First-principles data

Q: What does SevenNet-0 (machine-learned potential) give for monoclinic ZrTiO4 [P2/c, #13]?
A: The E_f is -3.2 eV atom⁻¹.
Experimentally, ZrTiO4 (Pbcn) has a formation enthalpy of -2024.1 kJ/mol (298 K).

Q: What does SevenNet-l3i5 (machine-learned potential) give for orthorhombic GaAl2P2As [Imm2, #44]?
A: The E_f is -0.5 eV atom⁻¹.

Task: estimate the DFT (PBE) result for hexagonal NbSi2.
Answer: E_f -0.6 eV atom⁻¹
In experiments on it, the formation enthalpy is -0.4774 eV/atom.

Q: What does r2SCAN+D3(BJ)-ATM give for RbSbF6 [R-3]?
A: The E_f is -2.8 eV atom⁻¹.

Task: estimate the DFT (PBEsol) result for orthorhombic Ge3N2O3 [Cmcm, #63].
Answer: E_f -0.9 eV atom⁻¹

Task: estimate the PET-OMat-S (machine-learned potential) result for YScAlN3 [P3m1].
Answer: E_f -1.5 eV atom⁻¹

Q: What does r2SCAN meta-GGA give for monoclinic Pd4SiGe3 [Pm, #6] (remark: doubtful: it includes the strain energy of another functional's geometry)?
A: The E_f is -0.4 eV atom⁻¹.

Q: What does PW91 give for a two-dimensional (2D) nanosheet of PdNb2SeS5 (remark: doubtful: it includes the strain energy of another functional's geometry)?
A: The E_f is -0.8 eV atom⁻¹.

Q: What does DFT (PBEsol) give for monoclinic Au3CuSn4 [C2/m, #12]?
A: The E_f is -0.2 eV atom⁻¹.

Task: estimate the DFT-LDA result for hexagonal InAlS3 [P6_3/mmc, #194].
Answer: E_f -0.9 eV atom⁻¹

Q: What does PET-OMAD-S (machine-learned potential) give for monoclinic Pt3Pd2 [C2/m, #12]?
A: The E_f is 0.0 eV atom⁻¹.

Task: estimate the PBE+D3(BJ) result for monoclinic SbInSe2Te [Cm, #8].
Answer: E_f -0.3 eV atom⁻¹